crystal  space group  theory  remark  mixing enthalpy with respect to Pm-3m RhAl and Pm-3m PtAl [meV atom⁻¹]
RhPtAl2  P4/mmm  SOGGA  doubtful: the cell and its end members may not have kept one structure  -9.969